Calculated properties

formula & symmetry & functional & remark & result \\
\hline
Ag₂ScZn₂ & Cm & DFT (r2SCAN) & - & shortest Ag–Zn bond length 2.51 Å; smallest zinc–zinc separation d_min 2.57 Å; shortest Sc–Zn bond length 2.79 Å \\
F₅InTl₄ & I4 & DFT (r2SCAN) & - & 5p orbital population per In atom (occupied states) 0.8; In 5p-band center vs. VBM (occupied states) -4.13 eV; 2p orbital population per F atom (occupied states) 5.6; F 2p-band center vs. VBM (occupied states) -4.51 eV \\
K₂O₆TeZr & Fm3̄m & DFT (r2SCAN) & - & energy above the convex hull 0.0 meV atom⁻¹; E_coh 4.94 eV/atom; mass density 5.02 g cm⁻³; spin-orbit-corrected formation energy per atom -2.263 eV/atom \\
As₂Rb₈Se & Immm & r2SCAN+rVV10 & - & Bader partial charge averaged over Rb sites 0.69 e; Bader partial charge averaged over As sites -2.00 e; Bader partial charge averaged over Se sites -1.54 e \\
Ir₂SrTi₂ & I4/mmm & DFT (r2SCAN) & - & density of states at the Fermi level with spin-orbit coupling 0.77 per eV per atom \\
InPdSrZn₂ & Imm2 & DFT (r2SCAN) & metallic, and in good metals electrons carry most of the heat & κe (Wiedemann–Franz, 300 K) 32 W/mK; bulk-to-shear modulus ratio 3.30; vl 3.57 km s⁻¹; transverse sound velocity 1.66 km s⁻¹; mean sound velocity vm 1.87 km s⁻¹; characteristic Debye temperature Θ 199 K; κL,min 0.49 W/mK \\
B₄Ir₄Nd & P4₂/n & DFT (r2SCAN) & - & plasma frequency 2.41 eV; root-mean-square Fermi velocity 3.35 ×10⁵ m/s; resistivity–mean free path product (ρλ) 30.5 ×10⁻¹⁶ Ω m²; plasma frequency along the direction where it is lowest 1.67 eV; ωp,max 3.45 eV; ρ × λ (best axis) 16.7 ×10⁻¹⁶ Ω m² \\
ordered Sr₀.₂Ca₀.₈S & C2/m & DFT (r2SCAN) & - & 3p orbital population per S atom (occupied states) 5.5; S 3p-band center vs. VBM (occupied states) -1.34 eV \\
GaHfPd₂ & P6₃/mmc & DFT (r2SCAN) & - & modulus of rigidity (G) 57.0 GPa; Young's modulus 154 GPa; lateral contraction ratio ν 0.35; mass density 11.4 g cm⁻³; K 168 GPa; elastic anisotropy index Aᵁ 0.29 \\
NbO₄Sr₂ & I4/mmm & hybrid DFT (HSE06) & - & maximum absolute local magnetic moment on Nb (atomic-sphere integration) 0.27 μB \\
NiY₅Zn₄ & P4/mmm & DFT (r2SCAN) & - & V/N 21.9 A^3/atom \\
BaIr₂Mg₂ & I4/mmm & DFT (r2SCAN) & - & smallest iridium–iridium separation d_min 2.45 Å; shortest Mg–Ir bond length 2.72 Å; shortest Ba–Ir bond length 3.39 Å \\
Ni9GeAs2 & P4/mmm & DFT (r2SCAN) & - & 4s orbital population per As atom (occupied states) 1.7; centroid of the occupied As 4s PDOS (EF = 0) -12.87 eV; 4p orbital population per As atom (occupied states) 3.7; centroid of the occupied As 4p PDOS (EF = 0) -5.98 eV \\
Mg5Ga4 & C2/m & DFT (r2SCAN) & - & D(EF) 0.38 per eV per atom \\
CGe₃Sc₅ & P6₃/mcm & DFT (r2SCAN) & - & net magnetization 0.018 T; electron spin polarisation at εF 4 % \\
As₄Hf₃Ni₄ & I4̄2m & DFT (r2SCAN) & - & electron DOS mass mde 0.75 m_0; Nc at 300 K 1.6e+19 cm^-3; energy separation to the next conduction band 0.09 eV; hole effective mass mp* 0.68 m_0; hole DOS mass mdh 1.7 m_0; effective density of states for holes at T = 300 K 5.5e+19 cm^-3 \\